When tetragonal AgI (P4/nmm, tetragonal) is calculated with derived from HSE06+D3 and from r²SCAN's bands fitted to HSE06's (with spin-orbit coupling), the computed band gap including spin-orbit coupling is 1.94 eV. When AgI (phase not stated) is measured, the band gap is 2.8 eV (direct).